- Sr2Zn3CdGe2Si2 (C2): SOGGA (remark: doubtful: the cell and its end members may not have kept one structure) formation energy referenced to the I4mm phases of SrZn2GeSi and SrCd2GeSi 12.04 meV/atom
- SrZnCdGeSi (C2, #5): hybrid DFT (HSE06) (remark: doubtful: the cell and its end members may not have kept one structure) formation energy referenced to the I4mm phases of SrZn2GeSi and SrCd2GeSi 23.33 meV/atom